{"compound": "trigonal SnMnSr2O6", "space_group": "P-3m1", "method": "PBEsol+U", "largest on-site spin moment [Bohr magnetons]": 2.892}
{"compound": "orthorhombic CuPtAsS2", "space_group": "Cmc2_1", "method": "optB88-vdW", "remark": "doubtful: the average over energy may be far from the value at the Fermi level itself, and can even change the other way", "density of states N(E) averaged over approximately EF ± 0.4 eV [states/eV per atom]": 0.212}
{"compound": "trigonal Na2BaS2", "space_group": "P-3m1", "system": "neutral S_i, 30-atom supercell", "method": "HSE06@PBE", "theoretical maximum bandgap in the neighbourhood of the Fermi energy [eV]": 3.584, "theoretical HOMO-LUMO gap [eV]": 3.584}
{"compound": "rhombohedral GaInNSb(11-20) surface", "space_group": "R3m", "system": "film thickness 7.7 Å", "method": "DFT-PBE", "ionization energy [eV]": 4.43}
{"compound": "GeCrTe3", "system": "two-dimensional (2D) nanosheet", "method": "DFT-PBEsol", "ionization energy [eV]": 5.02}
{"compound": "orthorhombic TiHf3N4", "space_group": "Pmmm", "method": "optB88-vdW", "density of states N(E) averaged over approximately EF ± 0.4 eV [states/eV per atom]": 0.341}
{"compound": "hexagonal WN (tungsten mononitride)", "space_group": "P6_3mc", "expt.": "WN (δ, WC-type, P-6m2): formation enthalpy = -24.5 kJ/mol, or -0.127 eV/atom (298 K)", "method": "DFT-PBE", "formation enthalpy [eV atom⁻¹]": -0.09}
{"compound": "trigonal Sn4GeS5Se5", "space_group": "P3m1", "system": "Bi_Sn (site 4 of 4), x_Bi = 25%", "method": "RPBE", "theoretical HOMO-LUMO gap [eV]": 0.000}